Within r²SCAN, the O_N–Al_Ga center in wurtzite GaN (q = +1) (remark: such values missed their lab check, which had only other elements) is found to have an initial-state Ga 2p core-level shift (CLS) in binding energy vs. pristine bulk, mean over 3 atoms 2.6 Å from the defect centre of 0.89 eV, an initial-state Ga 2p core-level shift (CLS) in binding energy vs. pristine bulk, mean over 2 atoms 3.3 Å from the defect centre of 0.34 eV, an initial-state Ga 2p core-level shift (CLS) in binding energy vs. pristine bulk, mean over 2 atoms 3.7 Å from the defect centre of 0.32 eV and an initial-state Ga 2p core-level shift (CLS) in binding energy vs. pristine bulk, mean over 2 atoms 4.0 Å from the defect centre of 0.32 eV.